compound; symmetry; case; method; remark; result
Cu3AsS4; Pmn2_1, no. 31; Sb dopant on a S site (SbS) (site 2 of 3), substituted fraction x = 1/16; DFT-LDA; -; calculated occupied-unoccupied gap 0.000 eV
TiNb2Ru3 (10-10) surface; P-3m1, no. 164; d_slab = 11.4 Å; rev-vdW-DF2; -; calculated band gap 0.00 eV
TaMn5; Cmmm, no. 65; -; DFT (PBEsol); -; formation energy from the elements 0.03 eV per atom
CrIr3 (111) surface; Pm-3m, no. 221; d_slab = 8.7 Å; r2SCAN meta-GGA; doubtful; surface energy per unit area 2.60 J m⁻²